DFT results

Within r2SCAN meta-GGA, the (100) surface of Zr2OsPtSb2 (P-4m2) (remark: may be polar) is found to have an E_surf of 1.7 J m-2. The (01-15) surface of Y2Mn3Fe (R-3m) was studied in r2SCAN meta-GGA, where its E_surf equals 1.4 J m-2.